DFT results

SrCu4Sn [F-43m]
functional: hybrid DFT (HSE06)
calculated direct gap E_g,dir: 1.257 eV

C13H6S12 [P-1]
functional: r2SCAN+D4
calculated energy band gap: 1.04 eV

Zr4Se5S3 [Pm]
functional: r2SCAN+D3(BJ)
average Zr-site bond length (6 nearest neighbors): 2.642 angstrom

ZnSnO3 [P4/mbm]
functional: DFT (r2SCAN)
m_e*: 0.19 m_e

In7Ir2Ca [I4/mmm]
functional: PET-OMat-S (machine-learned potential)
E_form: -0.25 eV atom⁻¹

Cu2NiCo2 [R-3m]
functional: EAM (force field)
bulk modulus: 148 GPa

Al5Ga3P7As [R3m]
functional: DFT (r2SCAN)
E_form: -0.64 eV atom⁻¹

GaInAg2Pt4 [P4/mmm], -1% isotropic strain within the (001) plane
functional: PET-MAD-S 1.6 (machine-learned potential)
strain energy E_s: 1.859 meV per atom
average in-plane stress (tensile positive): -1.889 GPa